Calculated properties

Formula  Method  Remark  Thermodynamic threshold (T = 0 K) [eV]
gas-phase dissociative electron attachment e⁻ + ZrEtCl → ZrCl⁻ + C2H5  r²SCAN-D4//ωB97X-D3(BJ)  not checked against measurements; a ground state's spin is unsure  1.88
the gas-phase ion-pair formation e⁻ + SbMe2(NHMe) → SbMe2⁻ + NHMe⁺ (rearranged) + e⁻  r²SCAN-D4//ωB97X-D3(BJ)  not checked against measurements  7.69